Computed values

Formula; Space group; Case; Method; Remark; Result
α-cristobalite SiO2(101) with 4.9 single silanols per nm²; -; "band of the Si-O stretch of OH bonded to Si (mixed with the bend of OH bonded to Si; motion of the slab's own bonds; the lower in wavenumber of 2 such; 2 modes per cell) at the reacting site before the step O-SiMe3* + ZrCp(NMe2)3 → O-Zr(C5H5)(NMe2)2* + SiMe3(NMe2) (earlier: SiMe3(NMe2) binds at O-H and loses NMe2 as HNMe2), 1.6 nm² cell"; r2SCAN+rVV10; such values missed their lab check in r2SCAN+rVV10; "harmonic wave number of the lowest-energy mode in the band 892 1/cm; highest harmonic normal-mode frequency within the band 910 1/cm; harmonic vibrational frequency for an electric field normal to the surface 907 1/cm; ω_harm (E ∥ surface) 897 1/cm"
2H-aluminum nitride; -; nearest-neighbor Ge_Al–O_N pair, charge +1, spin 1/2, about Cs symmetry, nucleus: Al with 1 O at 1.83 Å and 3 N at 1.86 to 1.89 Å, 3.29 Å from the atom with the most spin, mean of 2 alike; DD-PBE0 on HSE06 geometries; "this charge is never the stable one; the isotropic part lacks core polarization"; "²⁷Al Fermi contact coupling A_iso -4.67 MHz; ²⁷Al anisotropic hyperfine constant b (A∥ = a + 2b) 0.74 MHz"
ordered Sc0.125Al0.875N; Cm; Nb_Sc, alloy with an ordered atomic arrangement; r2SCAN with HSE06 band edges; such peaks were too low in GaN; luminescence band maximum for radiative capture of a hole by the defect with charge +1 2.43 eV
Nb on Ni's site in amorphous Ni60Nb40; -; mean over sites; RPBE on r2SCAN geometries; "not checked against measurements; a learned potential made the glass; only 2 sites gave a value"; substitutional defect formation energy (bulk Nb and bulk Ni reservoirs) 1.03 eV